First-principles data

compound	method	remark	work of separation W_sep [J m⁻²]
LaCuO₃(101̄4) (R3̄c) on Sb₂Te₃(0001) (R3̄m)	r2SCAN+rVV10	this method failed a lab check: work of separation	0.64